{"compound": "tetragonal GeO2", "system": "Si-on-Ge substitution adjacent to a Ga-on-Ge substitution (Si_Ge–Ga_Ge), charge 0, spin 1/2, about Cs symmetry, nucleus: Ge with 6 O at 1.87 to 1.92 Å, 4.27 Å from the atom with the most spin, mean of 2 alike", "method": "r2SCAN on HSE06 geometries", "nuclear quadrupole coupling constant C_Q of ⁷³Ge [MHz]": 16.2, "net spin within the atom's Voronoi cell [electrons]": -0.001}